At the r2SCAN+rVV10 level, CsUS3 (Pm-3m) shows a heat of formation of -1.7 eV atom⁻¹.